Calculated properties

Ba4Pt5P5 (Cmcm, #63)
functional: DFT (r2SCAN)
DOS at the Fermi level: 0.36 per eV per atom

SrPdN (P4_2/mmc, #131)
functional: DFT (r2SCAN)
Sr 4d contribution to N(EF) in states per eV per Sr atom: 0.14
Pd 4d contribution to N(EF) in states per eV per Pd atom: 0.47
N 2p contribution to N(EF) in states per eV per N atom: 0.53

Rb2ZrIBr5 (I4mm)
functional: r2SCAN+rVV10
avg. Bader charge (Rb): 0.87 e
avg. Bader charge (Zr): 2.24 e
avg. Bader charge (I): -0.63 e
avg. Bader charge (Br): -0.67 e

Hf3ZrN3 (I-43m)
functional: DFT (r2SCAN)
relative change in magnetic moment per unit volumetric strain, (dM/M)/(dV/V): 5.74
modulus of hydrostatic compression: 221 GPa

Zr2WMn3 (R-3m)
functional: DFT (r2SCAN)
modulus of rigidity: 75.4 GPa
tensile modulus: 192 GPa
ν: 0.27
calculated density: 9.16 g/cm³
modulus of hydrostatic compression: 141 GPa
universal anisotropy: 0.24

NaPuO2(CO3) (P6_3/mmc, #194)
functional: r2SCAN+U
formation energy from the elements: -2.4 eV/atom

europium selenide (Pm-3m, #221)
functional: r2SCAN+rVV10
Eu 5d contribution to N(EF) in states per eV per Eu atom: 0.071
Eu 4f contribution to N(EF) in states per eV per Eu atom: 0.35
Se 4p contribution to N(EF) in states per eV per Se atom: 0.046

Mn3(P2O7)2 (P-1, #2)
functional: r2SCAN+SOC
magnetic anisotropy energy density: 0.52 MJ/m³
anisotropy energy E_ani: 0.30 meV per magnetic atom
μ₀H_a: 2.4 T
dimensionless magnetic hardness (κ): 1.47
upper limit of the energy product: 61 kJ/m³
μ₀M_spin: 0.55 T

K2TlNpF8 (I-4m2, #119)
functional: DFT (r2SCAN)
energy above hull (E_hull): 49 meV per atom
energy of cohesion: 4.47 eV/atom
calculated density: 5.28 g/cm³
formation enthalpy with spin-orbit coupling: -3.202 eV/atom

YCrOSe2 (C2/m, #12)
functional: DFT (r2SCAN)
B/G ratio: 1.86
vl: 5.39 km/s
shear wave velocity: 3.02 km/s
mean sound velocity vm: 3.36 km/s
Debye characteristic temperature: 384 K
glass limit of κ_lat: 0.94 W/m-K

ScPt5Ga (P4/mmm, #123)
functional: DFT (r2SCAN)
CIELAB lightness L*: 81
CIELAB a*: 2
yellowness (b*): -6
colour coordinate C* (CIELAB): 6

ZrPd4Zn3 (R-3m)
functional: DFT (r2SCAN)
avg. Bader charge (Zr): 1.76 e
avg. Bader charge (Pd): -0.71 e
avg. Bader charge (Zn): 0.36 e

sodium pentasulfide (Pnma, #62)
functional: hybrid DFT (HSE06)
calculated Eg: 2.8 eV

Mg8Ag2Al (Imm2)
functional: DFT (r2SCAN)
energy width ΔE of the hyperbolic window: 0.00 eV
interband ε2 averaged over 800–2500 nm: 62

Ag2NiCl4 (Cmmm, #65)
functional: r2SCAN+U
formation energy from the elements: -0.8 eV/atom

Cs3AcSb2O6 (P-3m1)
functional: r2SCAN+rVV10
antimony 5s occupation number per atom: 1.3
occupied Sb 5s band center relative to the valence band maximum: -6.25 eV
antimony 5p occupation number per atom: 1.8
occupied Sb 5p band center relative to the valence band maximum: -2.79 eV
oxygen 2p occupation number per atom: 5.0
occupied O 2p band center relative to the valence band maximum: -1.86 eV